compound, system, theory, remark, nuclear quadrupole coupling constant C_Q of ¹⁷O [MHz]
amorphous InGaZnO4 with a low mass density of 5.53 g cm⁻³, "O atom (bonded to 1 Ga and 2 Zn; to 1 Ga and 3 Zn without the defect; 2.88 Å from the defect) at an O vacancy (charge +2; the missing O was bonded to 1 Ga and 3 Zn; nearest metals Ga at 2.3 Å, Zn at 2.6 Å, Zn at 3.1 Å, Zn at 3.5 Å and Ga at 3.6 Å)", HSE06 on r2SCAN geometries, such values missed their lab check; a learned potential made the glass, 4.04